Simulation summary

When Mg(VO)2(PO4)2 (C2/m) is calculated with r2SCAN+U, the ΔHf is -2.61 eV per atom.

We ran r2SCAN meta-GGA on intermetallic Y8Ru (P-62m) and found that its ΘCW is -15 K.

We ran r2SCAN meta-GGA on Ti3Sb (titanium antimonide) (Cmcm) and found that its shear modulus is 54.2 GPa, its Young's modulus is 141 GPa, its Poisson's coefficient ν is 0.30, its mass density is 6.21 g/cc, its bulk modulus −V(∂P/∂V) is 118 GPa and its universal anisotropy index A^U is 0.30.

When Li2PbCeSe4 (lithium lead cerium selenide) (P2/m) is calculated with r2SCAN meta-GGA, the electron occupation of the 4p subshell per selenium atom is 4.7 and the Se 4p-band center vs. VBM (occupied states) is -2.13 eV.